| crystal | space group | system | functional | mean in-plane stress, positive in tension [GPa] |
|---|---|---|---|---|
| rhombohedral BaBiO3 | R-3 | +0.75% biaxial strain in the (11-20) plane | r2SCAN meta-GGA | 0.691 |